First-principles data

* ordered Zn0.75Cd0.25S0.25Se0.5Te0.25 (P1): DFT (r2SCAN) longest distance from Zn to its first shell of neighbours 2.617 Å
* Cd2ZnO3 (Cc), under an applied pressure of 2.5 GPa: DFT (r2SCAN) longest distance from Zn to its first shell of neighbours 1.970 Å, change in volume -2.005 %
* Zn2AlBiO6 (R3), -3% biaxial strain parallel to (11-20): DFT (r2SCAN) (remark: doubtful: the result may have an error that comes from the set-up or the analysis) longest distance from Zn to its first shell of neighbours 2.286 Å
* ZnN6 (P21/c), +2% biaxial strain parallel to (001): r2SCAN+D3(BJ) longest distance from Zn to its first shell of neighbours 2.035 Å, strain normal to the (001) plane -2.077 %